First-principles data

Formula & Symmetry & Case & Functional & Remark & Result \\
\hline
Au$_{3}$Bi & Pmmn, No. 59 & - & PBE+D4 & - & density of states within about 0.2 eV of the Fermi level 0.441 states/eV per atom \\
NbRu2Al & Fm-3m & - & PET-OMAD-S (machine-learned potential) & - & formation energy -0.6 eV per atom \\
TiPtSi & I-4m2, No. 119 & neutral missing Si atom (V$_{\mathrm{Si}}$), under -0.8% of biaxial strain in the (001) plane (on the ordered crystal's own axes), 24-atom cell, from the pure elements & LDA & doubtful: it includes the strain energy of another functional's geometry & formation energy 4.3 eV \\
K$_{4}$HgP$_{2}$ & R-3m, No. 166 & substitutional Ba impurity at the K site (Ba$_{\mathrm{K}}$) (10-fold site), 1 in 16 & r2SCAN & doubtful & substitution energy -0.4 eV \\
TaNbC$_{2}$ & R-3m, No. 166 & neutral missing Nb atom (V$_{\mathrm{Nb}}$), 28-atom cell, from the pure elements & PBEsol & - & formation energy 4.5 eV \\
IrPdGe & P4/nmm, No. 129 & neutral missing Ir atom (V$_{\mathrm{Ir}}$), 24-atom cell & LAK & - & density of states within about 0.4 eV of the Fermi level 0.524 states/eV per atom \\
TaCuAl2 & Fmmm & - & PBE & - & theoretical band gap 0.0 eV \\
TiIrSi$_{2}$ & P2$_{1}$/m, No. 11 & - & r2SCAN & - & lattice constant a 4.684 Å; lattice constant b 3.982 Å; lattice constant c 6.164 Å; density 8.688 g/cm³; mean distance to the nearest neighbour 2.435 Å; β of the conventional cell 99.93 ° \\